DFT results

* 1T'-WTe2 in P21/m, sheet, 3 layers: rVV10 density of electronic states g(E) within roughly 0.2 eV on either side of the Fermi level 0.197 states/eV per atom
* Cu2Sb3 in R-3c, (10-11) surface, 14.0 Å film: SG4 density of electronic states g(E) within roughly 0.2 eV on either side of the Fermi level 0.428 states/eV per atom
* GaTi₂C in R3̄m: r2SCAN+SOC density of electronic states g(E) within roughly 0.2 eV on either side of the Fermi level 0.314 states/eV per atom, Fermi velocity averaged over the Fermi surface 4.696 10⁵ m/s
* Ga₄ZnMn₅(101) in P4/mmm, 7.9 Å slab: LDA density of electronic states g(E) within roughly 0.2 eV on either side of the Fermi level 0.730 states/eV per atom, DOS spin polarization near EF -26.74 %, highest spin moment of any atom 3.471 μ_B
* La₅As₄Bi(110) in I4/mmm, 12.4 Å slab: HSE06 density of electronic states g(E) within roughly 0.2 eV on either side of the Fermi level 0.035 states/eV per atom
* Al₆Cu₇(101̄1) in R3̄m, 4.1 Å slab: SOGGA density of electronic states g(E) within roughly 0.2 eV on either side of the Fermi level 0.466 states/eV per atom
* Ni₃IrB₂(110) in C2/m, 10.1 Å slab: r²SCAN density of electronic states g(E) within roughly 0.2 eV on either side of the Fermi level 0.617 states/eV per atom
* Ag₃Au₄La₂, slab model of the (001) surface, thickness ≈ 7 Å, indices referred to the ordered cell, Cu substituted for the outermost Au: vdW-DF3-opt1 density of electronic states g(E) within roughly 0.2 eV on either side of the Fermi level 0.655 states/eV per atom
* InTi₂(112̄0) in P6₃/mmc, 9.4 Å slab: r²SCAN density of electronic states g(E) within roughly 0.2 eV on either side of the Fermi level 1.366 states/eV per atom
* Mo₄WNb₂(100) in Fmm2, 4.7 Å slab: HSE06 density of electronic states g(E) within roughly 0.2 eV on either side of the Fermi level 0.488 states/eV per atom
* Al₃GaW₃Ge₂(001) in C2, 13.3 Å slab: optPBE-vdW density of electronic states g(E) within roughly 0.2 eV on either side of the Fermi level 0.460 states/eV per atom
* RuV₂(001) in Cmcm, 6.3 Å slab: r²SCAN density of electronic states g(E) within roughly 0.2 eV on either side of the Fermi level 1.160 states/eV per atom